SCAN+rVV10 run on Cu3Li [Pm-3m] finished: DOS within ~0.4 eV of EF = 0.281 states/eV per atom
HISS+SOC run on Sr2AlInBi4 [P4/mmm], 1 + 1 superlattice finished: cell volume per atom = 30.6 Å^3/atom
PBEsol+DMFT run on Ir3Fe [No. 221] (remark: not the ground state) finished: largest paramagnetic-state d-shell local moment at long times = 0.773 Bohr magnetons, largest equal-time local magnetic moment of any d shell = 2.017 Bohr magnetons, effective mass enhancement = 1.388
r²SCAN run on Ga3AgAsPSe2 [No. 25], 1/1 superlattice finished: orientationally averaged effective hole mass (harmonic average) = 0.232 m₀
r²SCAN+D3(BJ) run on Te2As2S, sheet finished: calculated E_gap = 1.13 eV
SCAN run on L21 GaCo2Nb finished: DOS within ~0.4 eV of EF = 0.261 states/eV per atom, electron spin polarization in an energy window around EF = 66.94 %, largest on-site spin moment = 1.165 Bohr magnetons
HSE06 run on AuAg [No. 51], 1/1 superlattice (remark: doubtful: the k-mesh, or the interpolation on it, may be too coarse) finished: DOS within ~0.4 eV of EF = 0.212 states/eV per atom
SevenNet-0 (machine-learned potential) run on ZrTiGaC [Pm], 2 + 2 superlattice finished: E_form = -0.75 eV/atom